Simulation summary

scalar-relativistic MP2 run on Be–Ti pair (neutral atoms, isolated), lowest state found, referenced to the free atoms (remark: not checked against measurements) finished: interaction energy at a separation of 0.07 Å = 11169.1 eV, interaction energy at a separation of 0.1 Å = 6603.3 eV, interaction energy at a separation of 0.125 Å = 4652.3 eV, interaction energy at a separation of 0.15 Å = 3450.2 eV, interaction energy at a separation of 0.2 Å = 2072.3 eV, interaction energy at a separation of 0.25 Å = 1321.5 eV
DD-PBE0 on HSE06 geometries run on monoclinic InGaZnO4 (space group P2/m), substitutional Cr on the Ga site, Ga and Zn ordered in rows, charge +2, spin 1/2, about Cs symmetry, nucleus: In with 6 O at 2.13 to 2.27 Å, 3.61 Å from the atom with the most spin, mean of 2 alike (remark: the isotropic part lacks core polarization) finished: indium-115 isotropic HFC constant = 17.8 MHz, axial hyperfine parameter b for indium-115 (with A∥ = a + 2b) = 2.51 MHz